Crystal	Space group	System	Method	Upper cut-off frequency enclosing 50% of the integrated spectral thermal conductivity κ(ω) for 100 nm grains [cm^-1]	Upper cut-off frequency enclosing 90% of the integrated spectral thermal conductivity κ(ω) for 100 nm grains [cm^-1]
Ho2O2(CN2)	P-3m1	at 300 K	r²SCAN	90	183
PdTe2O5	No. 15	at T = 300 K	r2SCAN+rVV10	56	232
Ag2GaAlTe4	No. 82	at T = 300 K	r2SCAN+rVV10	33	84
monoclinic AlNbO4	No. 12	at T = 300 K	r²SCAN	110	307